Computed values

PBEsol run on orthorhombic USeS in Pnma finished: energy to lift an f electron into the empty bands, in the Hubbard-I limit = 4.4 eV
PBEsol run on EuReB4 in Cmmm finished: energy to lift an f electron into the empty bands, in the Hubbard-I limit = 6.1 eV
PBEsol run on monoclinic EuBeSbO5 in C2/c finished: energy to lift an f electron into the empty bands, in the Hubbard-I limit = 8.7 eV
PBEsol run on orthorhombic U3Cu4Ge4 in Immm finished: energy to lift an f electron into the empty bands, in the Hubbard-I limit = 3.3 eV